formula & space group & system & method & distance between the Zr-N neighbours that the load stretches most (at 0% shear strain) [Å] & distance between the Zr-N neighbours that the load stretches most (at 1.4% shear strain) [Å] & distance between the Zr-N neighbours that the load stretches most (at 3.5% shear strain) [Å] & distance between the Zr-N neighbours that the load stretches most (at 7% shear strain) [Å] & distance between the Zr-N neighbours that the load stretches most (at 10.5% shear strain) [Å] & distance between the Zr-N neighbours that the load stretches most (at 14% shear strain) [Å] \\
\hline
ZrN & Fm$\bar{3}$m, no. 225 & (110)[001] shear loading, all other σ$_{ij}$ = 0 & DFT (r2SCAN) & 2.293 & 2.293 & 2.294 & 2.296 & 2.299 & 2.304 \\